aqueous reaction SiF<sub>3</sub>-CH<sub>3</sub> + H2O (Si–C cleavage, low-k organosilicate cluster model), no further explicit waters, etchant at 1 mol/L, direct path with no adduct by PBE0-D3(BJ)/SMD//B3LYP-D4 (remark: this method missed its lab check; the change with temperature is unreliable) -> log10 of the Eyring rate per bond in s⁻¹ (80 °C, in pure water) -15.6, log10 of the Eyring rate per bond in s⁻¹ (160 °C, in pure water) -11.2
breaking of the Ga-Sb bond in a cluster model of GaSb, Ga(OH)<sub>2</sub>(H<sub>2</sub>O)-SbH<sub>2</sub>, on reaction with OH⁻ in the aqueous phase, 3 further explicit waters, etchant at 1 mol/L, hydrolysis by r²SCAN-D4/SMD//B3LYP-D4 (remark: this method missed its lab check; the change with temperature is unreliable; the metal has fewer neighbors than in many solids, so may react far more easily than its film; the metal may hold too few waters; ωB97M-V's barriers on metals are below measured ones) -> log10 of the Eyring rate per bond in s⁻¹ (80 °C, 1 mol/L of etchant) 1.6
rupture of the Ge–H bond of the Ge model cluster Ge(GeH<sub>3</sub>)(OH)<sub>2</sub>–H by HF(aq), 3 further explicit waters, etchant at 1 mol/L, associative path by r²SCAN-D4/SMD//B3LYP-D4 (remark: this method missed its lab check; the change with temperature is unreliable; ωB97M-V's barriers for Ge and SiGe are far above those from measured etch rates) -> log10 of the Eyring rate per bond in s⁻¹ (80 °C, 1 mol/L of etchant) -2.4
H<sub>3</sub>O⁺-mediated hydrolysis of the Si–O bond of Si(OCH<sub>2</sub>CH<sub>3</sub>)<sub>3</sub>-OCH<sub>2</sub>CH<sub>3</sub> in water, 3 further explicit waters, etchant at 1 mol/L, associative path by r²SCAN-D4/SMD//B3LYP-D4 (remark: this method missed its lab check; the change with temperature is unreliable; probably too high, as the hydronium must stay beside the bond) -> log10 of the Eyring rate per bond in s⁻¹ (80 °C, 1 mol/L of etchant) -0.8, log10 of the Eyring rate per bond in s⁻¹ (160 °C, 1 mol/L of etchant) -0.1